Calculated properties

We ran PBEsol on HSE06 bands + spin-orbit coupling on InAlP2 in P-4m2 (-1.6% uniaxial strain along [110]) and found that its electron mobility averaged over all directions at room temperature is 350.0 cm2/V·s, its electron mobility along the stress direction at room temperature is 169.5 cm2/V·s, its electron mobility μe at room temperature averaged over directions normal to the stress axis is 440.2 cm2/V·s, its orientation-averaged mobility of holes at room temperature is 262.9 cm2/V·s, its μh along the stress axis at room temperature is 342.6 cm2/V·s and its mean hole mobility transverse to the applied stress at room temperature is 223.1 cm2/V·s. As measured, Al0.5In0.5P (alloy, F-43m) has an electron mobility of 400 cm²/(V s) (1e+17 carriers per cm³, 300 K, n-type, Se-doped).
When H2CdO2 in P-3m1 (+2% biaxial strain in the (0001) plane) is calculated with PBEsol on HSE06 bands + spin-orbit coupling, the electron mobility averaged over all directions at room temperature is 102.8 cm2/V·s, the mean electron mobility in the plane of strain at room temperature is 117.6 cm2/V·s and the μe,⊥(300 K) along the strain-plane normal is 73.12 cm2/V·s.
We ran PBEsol on HSE06 bands + spin-orbit coupling on TeZn (at 0.5 GPa) and found that its electron mobility averaged over all directions at room temperature is 1448 cm2/V·s and its orientation-averaged mobility of holes at room temperature is 175.2 cm2/V·s. Measurements on TeZn (F-43m) at ambient pressure find an electron mobility of 330 cm²/(V s) (300 K, highest reported) and a hole mobility of 100 cm²/(V s) (298 K).
We ran PBEsol on HSE06 bands + spin-orbit coupling on wurtzite BP (at 4 GPa) (remark: doubtful) and found that its electron mobility averaged over all directions at room temperature is 3492 cm2/V·s, its electron mobility perpendicular to the c axis at room temperature is 2792 cm2/V·s, its c-axis component of the electron mobility tensor at room temperature is 4894 cm2/V·s, its orientation-averaged mobility of holes at room temperature is 1933 cm2/V·s and its 300 K ab-plane hole mobility μh is 2079 cm2/V·s. When BP (sphalerite, low-temperature, F-43m) at ambient pressure is measured, the hole mobility is 70 cm²/(V s) (298 K). When BP (zincblende, F-43m) at ambient pressure is measured, the electron mobility is 120 cm²/(V s), the electron mobility is 40 cm²/(V s) (300 K, approximate), the electron mobility is 120 cm²/(V s) (300 K, drift mobility) and the hole mobility is 500 cm²/(V s) (300 K, heavy holes).